LAK gives Rb2SeI4 in I4/mmm a volume of 46.9 Å³/atom.

SCAN+rVV10 gives cubic ScRhSe in F-43m, No. 216 a volume of 18.3 Å³/atom.

DFT (r2SCAN) gives Hf3WO8 in Immm a density of states within about 0.4 eV of the Fermi level of 0.507 states/eV per atom.

DFT (r2SCAN) predicts that cubic Zr<sub>3</sub>As in Pm-3n, No. 223 has a volume of 20.3 Å³/atom.

DFT (r2SCAN) gives tetragonal Zr<sub>4</sub>CN<sub>2</sub> in I-4m2, No. 119 a volume of 14.2 Å³/atom.

DFT-PBEsol predicts that tetragonal NaAgCdGeO<sub>4</sub> in I-4, No. 82 has an elastic constant C13 of 69.79 GPa, an elastic constant C33 of 110.6 GPa, an elastic constant C44 of 10.85 GPa, a Poisson's ratio (Hill average) of 0.412, a longitudinal speed of sound in a polycrystal of 4.452 km/s and a transverse speed of sound in a polycrystal of 1.722 km/s.

M05-2X predicts that trigonal Zn<sub>5</sub>CdTe<sub>6</sub> in P31m, No. 157 has a calculated smallest direct gap of 4.681 eV.

r2SCAN+rVV10 gives CuAlSn2O6 in R3 an energy of formation of -1.91 eV/atom.